DFT results

When ScYI₄ in P2/m, No. 10 is calculated with r²SCAN+rVV10, the closest Sc–I contact distance is 2.97 Å and the closest Y–I contact distance is 3.04 Å. We ran r²SCAN+rVV10 on Ba4IrAuBr2 in P2/m and found that its unscreened Drude plasma energy is 2.65 eV, its unscreened plasma energy (minimum over polarisation directions) is 1.38 eV, its αs (opaque sample) is 72 %, its visible transmittance T_vis at a film thickness of 10 nm is 64 %, its hyperbolic bandwidth is 0.41 eV and its average interband ε₂ between 800 and 2500 nm is 3.9. We ran r²SCAN on Ga₃Au₄AgSr₂ in P4̄m2, No. 115 and found that its ε2^inter(3 eV) is 5.1 and its ε2^inter(5 eV) is 5.6. When C₃₁H₂₄N₉O in P1, No. 1 is calculated with r²SCAN+rVV10, the principal EFG component Vzz at the O site is -18.9 ×10²¹ V/m², the O-site field-gradient asymmetry parameter is 0.86, the O NQCC (absolute value) is 11.7 MHz and the max. NQR freq. (O) is 3.17 MHz.